Computed values

At the r2SCAN+rVV10 level, the reaction O-H* + Ru(PhEt)(Et-chd) → O-Ru(PhEt)(Et-chd·H)* (Ru(PhEt)(Et-chd) = (1-ethyl-1,4-cyclohexadiene)(ethylbenzene)ruthenium) at a full inhibitor layer of trimethoxy(propyl)silane (bound by Si(nPr)(OMe)3 + H* → SiC5H13O2* + CH4O; 2.8 per nm²), less one molecule per cell, on amorphous SiO2 with 4.1 OH/nm² (surface cell area 1.45 nm²) (remark: not checked against measurements; from a constrained structure, not a true saddle; one patch of a glass that a learned potential made; the slab has a lower form) shows a transition-state energy relative to the separated reactants of 1.27 eV, an activation barrier relative to the adsorbed state of 2.30 eV and a ΔETS, inhibited minus uninhibited surface, each at its best site of 2.07 eV.